Computed values

r²SCAN predicts that tetragonal LaRuPF (P4/nmm) (remark: metallic, and in good metals electrons carry most of the heat) has a B/G ratio of 1.90, a longitudinal elastic wave velocity (v_l) of 5.62 km s⁻¹, a transverse speed of sound of 3.12 km s⁻¹, a mean sound speed of 3.48 km s⁻¹, a Debye temperature of 402 K and a κ_ph,min of 0.99 W m⁻¹ K⁻¹.
r²SCAN predicts that orthorhombic NaNiNpS3 (Cmcm) has a magnetic moment per atom of 0.33 μB per atom.